Simulation summary

[HSE06] Cs2TlSb (Imm2, No. 44), Si at the Sb position (Si_Sb), 1 out of 9 (remark: doubtful: it includes the strain energy of another functional's geometry): substitution energy = 2.17 eV
[HSE06] spinel magnesium orthogermanate, Cd at the Mg position (Cd_Mg), 1 out of 16 (remark: doubtful: it includes the strain energy of another functional's geometry): substitution energy = 4.47 eV
[r²SCAN] TiSn3S4Te4 (Cm, No. 8), I at the Te position (I_Te) (site 1 of 3), 1 out of 8: substitution energy = -0.72 eV
[HSE06] MgFeBi2O6 (R3, No. 146), Sb at the Bi position (Sb_Bi) (site 2 of 2), 1 out of 8 (remark: doubtful: the run may have ended in a false, metastable or unconverged electronic or spin state): substitution energy = -3.46 eV
[r²SCAN] Mg2CuInS4 (I-42m, No. 121), Bi at the S position (Bi_S), 1 out of 16: substitution energy = 3.61 eV
[PBEsol] BaCu4P2 (C2/m, No. 12), Se at the P position (Se_P), 1 out of 10: substitution energy = -0.23 eV
[r²SCAN+D3(BJ)-ATM] Ba2AuAg3Sn4 (C222), Cs substituting for Ba, 1 in 6 (remark: doubtful: it includes the strain energy of another functional's geometry): substitution energy = 2.18 eV
[PBEsol] wurtzite indium arsenide, Cd at the In position (Cd_In), 1 out of 18 (remark: doubtful): substitution energy = 0.73 eV
[PBEsol] ilmenite nickel titanate, Rh at the Ti position (Rh_Ti), 1 out of 8 (remark: not the ground state): substitution energy = 6.81 eV
[PBEsol] InGaO3 II, Y at the In position (Y_In), 1 out of 6: substitution energy = -4.73 eV
[PBEsol] Chevrel phase CaMo6Se8, P at the Se position (P_Se) (next to 1 Ca and 3 Mo), 1 out of 16: substitution energy = 1.10 eV
[r²SCAN] NiAu7 (Fm-3m, No. 225), In at the Au position (In_Au) (next to 10 Au and 2 Ni), 1 out of 28: substitution energy = -0.69 eV
[PET-OMAD-S (machine-learned potential)] Ca4AlSn3 (C2/c, No. 15), Sc at the Ca position (Sc_Ca), 1 out of 16: substitution energy = 0.33 eV
[r²SCAN] MgRh2NiN (P4/mmm, No. 123), Mn at the Ni position (Mn_Ni), 1 out of 6 (remark: doubtful: it includes the strain energy of another functional's geometry): substitution energy = -0.68 eV
[WC] Ni2SnSb (Pmmn, No. 59), Cd at the Sb position (Cd_Sb), 1 out of 8 (remark: doubtful: it includes the strain energy of another functional's geometry): substitution energy = 0.66 eV
[MACE-MPA-0 (machine-learned potential)] D03 Fe3Ga, Al at the Ga position (Al_Ga), 1 out of 8: substitution energy = -0.38 eV